HSE06 on r²SCAN geometries predicts that an In atom (bonded to 5 O; 3.94 Å from the defect) at interstitial H (charge -1; as H on metal; nearest metals Ga at 1.6 Å, Zn at 2.1 Å, Ga at 3.2 Å, Zn at 3.4 Å and In at 3.7 Å) in amorphous InGaZnO4 of low density (4.75 g/cm³) (remark: such values missed their lab check, which had only other elements; a learned potential made the glass; usually not the lowest form at this charge) has a quadrupole coupling C_Q of ¹¹⁵In of 195 MHz.